With r2SCAN+rVV10, we obtain for V_Cd[0] in ordered CdTe0.25Se0.5S0.25 (space group I-42m, #121) (under cadmium-rich conditions) a formation energy of 3.31 eV.

Calculations on V_N[0] in SrWN3 (space group C2/m, #12) (under nitrogen-rich conditions) with r²SCAN yield a formation energy of 0.04 eV.

With HSE06, we obtain for GdAg3Br6 (space group C2, #5) a calculated min. direct gap of 3.48 eV.

With r²SCAN, we obtain for alpha-NdB3O6 a K0 of 136 GPa.

With r²SCAN, we obtain for ErVO3 (space group Pnma, #62) a ΔHf of -3.35 eV/atom.

Calculations on BiSb3F20 (space group C2, #5) with r2SCAN+rVV10 yield a modulus of rigidity (G) of 17 GPa and an elastic modulus (E) of 40 GPa.

Calculations on CeRhAl4Si2 (space group P4/mmm, #123) with r2SCAN, with faces that a learned potential relaxed and DFT didn't yield an E_f (5 nm NP, from slabs relaxed by MLIP, not DFT) of -0.482 eV/atom.

Calculations on BaSiP2 (space group C2/c, #15) with HSE06 yield a calculated min. direct gap of 1.91 eV and a calculated Eg^SOC of 1.51 eV.

With r²SCAN, we obtain for Y3NiAl3Ge2 (space group P-62m, #189) a ρ_calc of 5.29 g cm⁻³, an E_compound − E_competing phases of -13 meV per atom, a crystal binding energy relative to isolated atoms of 4.76 eV/atom and a N(EF) of 0.46 per eV per atom.

Calculations on V_Sc[0] in ScMoO4 (space group P-1, #2) with r²SCAN yield a vacancy-induced Δμ_tot of 1 Bohr magnetons.

Calculations on Pd3CuAl (space group Cmmm, #65) with r²SCAN yield a K0 of 177 GPa.

Calculations on AgZnAl2 (space group R3m, #160) with RPA on RPBE's orbitals, for r2SCAN's lowest face yield an E_surf (RPA) of 0.93 J/m^2.